Calculated properties

At the MACE-MPA-0 (machine-learned potential) level, tetragonal HfIn8Ta3 (I4/mmm, #139) shows a shear modulus (Hill average) of 30.65 GPa, a Young's modulus (Hill average) of 83.60 GPa, a highest zone-centre vibration of the computed cell of 176.6 cm⁻¹, an energy of mixing from HfIn2 and TaIn2 in the P4/mmm structure of 1.157 meV/atom, a Poisson's ratio (Hill average) of 0.364 and a longitudinal speed of sound in a polycrystal of 3.723 km/s.
At the PET-OMat-S (machine-learned potential) level, Ru2Ni2Co (Immm) shows a shear modulus (Hill average) of 110.2 GPa, a Young's modulus (Hill average) of 284.1 GPa, a Poisson's ratio (Hill average) of 0.289, a longitudinal speed of sound in a polycrystal of 5.941 km/s, a transverse speed of sound in a polycrystal of 3.238 km/s and an elastic Debye temperature of 470.3 K.
According to SevenNet-l3i5 (machine-learned potential), trigonal BiF6HgNa (P3, #143) has a shear modulus (Hill average) of 23.20 GPa, a Young's modulus (Hill average) of 62.66 GPa, an elastic constant C11 of 101.1 GPa, an elastic constant C12 of 49.13 GPa, an elastic constant C13 of 56.86 GPa and an elastic constant C33 of 99.47 GPa.
At the PET-OMat-S (machine-learned potential) level, tetragonal Ag2Cu2Zn (I4/mmm, #139) shows a shear modulus (Hill average) of 23.90 GPa, a Young's modulus (Hill average) of 66.69 GPa, an elastic constant C11 of 130.5 GPa, an elastic constant C12 of 83.97 GPa, an elastic constant C13 of 103.6 GPa and an elastic constant C33 of 109.7 GPa.
At the PET-MAD-S 1.6 (machine-learned potential) level, cubic CuPdY2 (Fm-3m, #225) shows a shear modulus (Hill average) of 32.13 GPa, a Young's modulus (Hill average) of 84.75 GPa, an elastic constant C11 of 123.6 GPa, an elastic constant C12 of 55.35 GPa, an elastic constant C44 of 30.85 GPa and a Poisson's ratio (Hill average) of 0.319.
According to PET-OMat-S (machine-learned potential), tetragonal AuIrZnZr (I-4m2, #119) has a shear modulus (Hill average) of 42.89 GPa, a Young's modulus (Hill average) of 118.0 GPa, an elastic constant C11 of 174.9 GPa, an elastic constant C12 of 152.8 GPa, an elastic constant C13 of 133.2 GPa and an elastic constant C33 of 250.1 GPa.
According to PET-OMat-S (machine-learned potential), monoclinic Ni3PtW (Cm, #8) has a shear modulus (Hill average) of 92.41 GPa, a Young's modulus (Hill average) of 245.1 GPa, a highest zone-centre vibration of the computed cell of 238.4 cm⁻¹, an energy of mixing from WNi4 and WPt4 in the I4/m structure of -30.94 meV/atom, a Poisson's ratio (Hill average) of 0.326 and a longitudinal speed of sound in a polycrystal of 4.969 km/s.
At the GGA-PBEsol level, In3P2As (Imm2) shows a shear modulus (Hill average) of 30.34 GPa, a Young's modulus (Hill average) of 78.48 GPa, a Poisson's ratio (Hill average) of 0.293, a Vickers hardness (empirical estimate) of 4.582 GPa and a longitudinal speed of sound in a polycrystal of 4.520 km/s.